Calculated properties

Q: What does r2SCAN give for cleavage fracture on a (001) plane decorated with Mn_Mo substitutional defects in MoSi2 (I4/mmm, #139) (C11b-type structure, Mn coverage 2.44 nm⁻² (1 per 4 in-plane primitive cells), neutral supercell, cut across a 1.33 Å interplanar gap, both faces Si-terminated, Mn on the post-cleavage relaxed surface)?
A: The work function (of the face with Mn) is 4.74 eV.